Computed values

Task: estimate the DFT-LDA result for an ultrathin sheet of PtPdTe4O10 (P-1, No. 2) (2-layer).
Answer: electron affinity 4.24 eV

Task: estimate the vdW-DF-cx result for a sheet of Cu2WS4 (P-42m) (2 layers).
Answer: electron affinity 4.26 eV